compound, case, method, remark, result
"N dangling bond backed by two Al and one Ga, with the N replaced by Se, near the Si3N4/polar Al0.25Ga0.75N interfaces", "1.0 Å into the Al0.25Ga0.75N from interface 2, the N face, (000-1), of Al0.25Ga0.75N against Si3N4", TASK, one site in one model; a metastable level in HSE06; the carrier is trapped on other atoms nearby; its depth differs with its charge; the same calculation in HSE06 missed its lab check, transition level above valence band of Al0.25Ga0.75N (+1/0) 0.68 eV
interstitial O near the SiO2/Al0.25Ga0.75N interfaces on both polar faces, "5.1 Å into the Al0.25Ga0.75N from interface 2, the N face, (000-1), of Al0.25Ga0.75N against SiO2, bonded to 2 Al + 2 Ga at charge +2, bonded to 3 Al at charge -2", HSE, one site in one model; a metastable level; this method missed its lab check, transition level above valence band of Al0.25Ga0.75N (0/-1) 3.26 eV; transition level below conduction band of Al0.25Ga0.75N (0/-1) 0.45 eV; transition level above valence band of amorphous SiO2 (0/-1) 4.21 eV; transition level below conduction band of amorphous SiO2 (0/-1) 3.26 eV